Ag, (311) thin film, ≈10 Å thick, Ag → Pd substitution at the outermost Ag sites | HSE06 hybrid DFT | N(E) within ~0.2 eV of E_F 0.265 states/eV per atom
tetragonal Nb5S2 (I4/mmm, No. 139), (1 1 0) surface plane, 7.1 Å thick film | HSE06 hybrid DFT | N(E) within ~0.2 eV of E_F 0.653 states/eV per atom
orthorhombic GeSn (Pmma, No. 51) | rSCAN | N(E) within ~0.2 eV of E_F 0.062 states/eV per atom
tetragonal Au3Mn (I4/mmm, No. 139), (1 0 0) surface plane, 6.0 Å thick film | BEEF-vdW | N(E) within ~0.2 eV of E_F 0.483 states/eV per atom | largest local spin magnetic moment μ_spin 4.140 μ_B
CoGaMnNb, (110) thin film, ≈10 Å thick, Co → Fe substitution at the outermost Co sites | DFT (PBEsol) | N(E) within ~0.2 eV of E_F 0.695 states/eV per atom | spin polarization near E_F -22.26 % | largest local spin magnetic moment μ_spin 3.004 μ_B
tetragonal MgSc2Zn (P4mm, No. 99), (1 1 0) surface plane, 8.9 Å thick film | r2SCAN meta-GGA | N(E) within ~0.2 eV of E_F 1.020 states/eV per atom
orthorhombic B4V3 (Immm, No. 71), (0 1 0) surface plane, 4.5 Å thick film | DFT-LDA | N(E) within ~0.2 eV of E_F 0.909 states/eV per atom
tetragonal Ge3LaOs (I4mm, No. 107) | r2SCAN meta-GGA | N(E) within ~0.2 eV of E_F 0.372 states/eV per atom
monoclinic Mo3V8 (C2/m, No. 12), (1 0 0) surface plane, 10.7 Å thick film | DFT (PBEsol) | N(E) within ~0.2 eV of E_F 1.269 states/eV per atom
tetragonal Au4InSrZn (I-4m2, No. 119), (1 0 0) surface plane, 3.5 Å thick film | HSE06 hybrid DFT (remark: doubtful) | N(E) within ~0.2 eV of E_F 0.293 states/eV per atom
hexagonal Mg3Zr4 (P63/m, No. 176), (0001) surface plane, 12.4 Å thick film | HSE03 | N(E) within ~0.2 eV of E_F 0.857 states/eV per atom
L11 AuCu | BLYP | N(E) within ~0.2 eV of E_F 0.291 states/eV per atom | average band velocity magnitude at E_F 11.87 10⁵ m/s
hexagonal Al3Hf3Ni2Pd (P-62m, No. 189) | HSE12 | N(E) within ~0.2 eV of E_F 0.219 states/eV per atom
orthorhombic Mn3Ni5Pt2 (Pmmm, No. 47) | r2SCAN meta-GGA | N(E) within ~0.2 eV of E_F 0.528 states/eV per atom | spin polarization near E_F -44.26 % | largest local spin magnetic moment μ_spin 3.801 μ_B
CuLaRuY, (110) thin film, ≈7 Å thick, Cu → Ag substitution at the outermost Cu sites | r2SCAN meta-GGA | N(E) within ~0.2 eV of E_F 0.683 states/eV per atom
cubic CuLaPdY (F-43m, No. 216), (1 1 0) surface plane, 10.0 Å thick film | HSEsol+SOC (remark: doubtful) | N(E) within ~0.2 eV of E_F 0.583 states/eV per atom
rhombohedral AgAu2Sn4 (R-3m, No. 166) | DFT-LDA | N(E) within ~0.2 eV of E_F 0.417 states/eV per atom
LiRuO3 (Pnma), (001) surface, 5.0 Å film | DFT (PBEsol) | N(E) within ~0.2 eV of E_F 0.649 states/eV per atom
rhombohedral CHf2Mg (R3m, No. 160), (11-20) surface plane, 9.8 Å thick film | r2SCAN meta-GGA | N(E) within ~0.2 eV of E_F 0.653 states/eV per atom
HfTiN (C2/m), (001) surface, 19.4 Å film | DFT (PBEsol) | N(E) within ~0.2 eV of E_F 0.793 states/eV per atom
monoclinic Ru2Si4Zr3 (C2/m, No. 12), (0 1 0) surface plane, 6.0 Å thick film | r2SCAN meta-GGA | N(E) within ~0.2 eV of E_F 0.699 states/eV per atom
Sr6Pt2Au (P-31m), (11-20) surface, 14.8 Å film | HSE06 hybrid DFT (remark: doubtful) | N(E) within ~0.2 eV of E_F 0.415 states/eV per atom
Sr2Ag2Ga (C2/c), (100) surface, 5.0 Å film | DFT (PBEsol) | N(E) within ~0.2 eV of E_F 0.736 states/eV per atom
tetragonal Ga5La4Y (P4/mmm, No. 123), (1 1 0) surface plane, 7.8 Å thick film | r2SCAN meta-GGA | N(E) within ~0.2 eV of E_F 1.036 states/eV per atom